Simulation summary

Experimentally, In2Te3 (F-43m) has a formation enthalpy of -47.4 kcal/mol, or -0.411 eV/atom (298 K, combustion calorimetry).
Task: estimate the PET-OMAD-S (machine-learned potential) result for Bi2Te3-type diindium tritelluride.
Answer: formation energy -0.25 eV atom⁻¹

Q: What does PET-OMat-S (machine-learned potential) give for K2NaAlAs2 in Ibam?
A: The formation energy is -0.57 eV atom⁻¹.

Task: estimate the PBEsol result for rhombohedral InGaS3 in R3c.
Answer: formation energy -0.58 eV atom⁻¹

Q: What does PBE give for CuRu3 in Pm-3m (remark: doubtful: it includes the strain energy of another functional's geometry)?
A: The formation energy is 0.39 eV atom⁻¹.